With DFT-PBEsol, we obtain for cubic Ga4PN3 (space group #221) (remark: doubtful: the cell and its end members may not have kept one structure) an enthalpy of mixing ΔH_mix from the Fm-3m end members GaN and GaP of 374.8 meV/atom.
With DFT-HSE06, we obtain for Ga4P3N (space group Pm-3m) (remark: doubtful: the cell and its end members may not have kept one structure) an enthalpy of mixing ΔH_mix from the Fm-3m end members GaN and GaP of 303.3 meV/atom.